DFT results

Task: estimate the r2SCAN result for Ga(NH3)F3 (Aem2).
Answer: Kurtz–Perry effective second-harmonic generation coefficient d$_{KP}$ 0.43 pm/V, max. d$_{SHG}$ (all polarizations parallel) 0.52 pm/V and Miller δ 0.202 pm/V

Q: What does r2SCAN give for low-cristobalite GaPO$_{4}$?
A: The Kurtz–Perry effective second-harmonic generation coefficient d$_{KP}$ is 0.58 pm/V, the max. d$_{SHG}$ (all polarizations parallel) is 0.79 pm/V and the Miller δ is 0.187 pm/V.

Task: estimate the r2SCAN result for 3R-MoSe$_{2}$.
Answer: Kurtz–Perry effective second-harmonic generation coefficient d$_{KP}$ 9.87 pm/V, max. d$_{SHG}$ (all polarizations parallel) 19.2 pm/V and Miller δ 0.006 pm/V

Task: estimate the r2SCAN result for Mg$_{2}$HgS$_{3}$ (Fdd2).
Answer: Kurtz–Perry effective second-harmonic generation coefficient d$_{KP}$ 10.4 pm/V, max. d$_{SHG}$ (all polarizations parallel) 14.4 pm/V and Miller δ 0.181 pm/V

Task: estimate the r2SCAN result for NaGaCl$_{4}$ (P2$_{1}$2$_{1}$2$_{1}$).
Answer: Kurtz–Perry effective second-harmonic generation coefficient d$_{KP}$ 0.14 pm/V, max. d$_{SHG}$ (all polarizations parallel) 0.20 pm/V and Miller δ 0.030 pm/V

Task: estimate the r2SCAN result for Ba(PF$_{6}$)$_{2}$ (P$\bar{4}$m2).
Answer: Kurtz–Perry effective second-harmonic generation coefficient d$_{KP}$ 0.32 pm/V, max. d$_{SHG}$ (all polarizations parallel) 0.44 pm/V and Miller δ 0.557 pm/V

Task: estimate the r2SCAN result for BiAlPt₂Zr₂ (I4̄2d).
Answer: Kurtz–Perry effective second-harmonic generation coefficient d$_{KP}$ 75.6 pm/V, max. d$_{SHG}$ (all polarizations parallel) 103 pm/V and Miller δ 0.017 pm/V

Task: estimate the r2SCAN result for MgZn$_{2}$WN$_{4}$ (I$\bar{4}$2m).
Answer: Kurtz–Perry effective second-harmonic generation coefficient d$_{KP}$ 13.2 pm/V, max. d$_{SHG}$ (all polarizations parallel) 18.0 pm/V and Miller δ 0.115 pm/V